Simulation summary

crystal, space group, case, experiment, theory, remark, electron effective mass m* [m0]
gahnite (ZnAl2O4), -, -1.2% biaxial strain in the (001) plane, -, DFT (LDA), -, 0.36
β-Si3N4, P63/m, +1.2% uniaxial strain along [1-100], "Si3N4 (amorphous): electron mass 0.5 m_e (film, approximate value)", DFT-PBEsol, -, 0.49
Ga2Al3P2As3, R3m, +1% uniaxial strain along [1-100], -, DFT-PBEsol, doubtful, 0.34
V3GeTe5Se, Fmm2, -, -, DFT-PBE, -, 0.50